First-principles data

Task: estimate the r2SCAN+rVV10 result for HfCl4 adsorbed on a full inhibitor layer of 2,2,6,6-tetramethyl-3,5-heptanedione (enol) (bound by Hthd → C11H19O2* + ½ H2; 1.3 per nm²), less one molecule per cell, on clean Cu(111) surface (1.48 nm² of surface per supercell).
Answer: shortest distance from the molecule's Hf to the surface's Cu 2.58 Å, shortest distance from the molecule's Cl to the surface's Cu 2.44 Å, Hf height of the precursor above the pristine layer's top heavy atom -2.8 Å and net Bader charge of the adsorbed molecule -0.34 e